[r²SCAN+rVV10] CaGe2S2 (P-3m1): density = 3.70 g/cm³, energy above competing phases = 98 meV/atom, cohesive energy = 4.33 eV/atom
[Meep, on r²SCAN with the gap of HSE06] BaBiIO₂ (I4₁/amd, #141): wire-grid extinction ratio at 193 nm = 35.5 dB, wire-grid transmittance at 193 nm = 22 %
[r2SCAN] AlGeN₃Zn (C222₁, #20): density = 5.20 g/cm³, energy above competing phases = 16 meV/atom, cohesive energy = 4.62 eV/atom
[r²SCAN+rVV10] Ag2HgO2 (P21/c), (011) surface: surface energy = 0.72 J/m²
[r2SCAN] Co₃LaO₆ (Cmcm, #63): bulk modulus = 163 GPa
[r2SCAN] MgN₈Sc₇ (Fm3̄m, #225): density = 4.15 g/cm³, energy above competing phases = 63 meV/atom, cohesive energy = 6.20 eV/atom, states at Fermi level = 0.21 per eV per atom
[SCAN] O₈Pb₆Zr (P2₁/c, #14): formation energy = -1.61 eV per atom
[HSE06] BeHN (P4/nmm, #129): computed band gap = 4.65 eV
[HISS] YCu3Sc2S6 (P2/m): computed band gap by HISS = 2.27 eV, computed excess of the least direct gap over the band gap by HISS = 0.42 eV
[r2SCAN] GaO₁₂SbScTaTi₂ (Cm, #8): formation energy = -2.83 eV per atom
[r2SCAN] Ba₂CaO₃ (P3̄m1, #164): density = 5.39 g/cm³, energy above competing phases = 89 meV/atom, cohesive energy = 5.27 eV/atom
[linear response in r²SCAN] C₂NNbTi₂ (Immm, #71), spin-orbit: if heavy: electron-phonon coupling λ = 0.50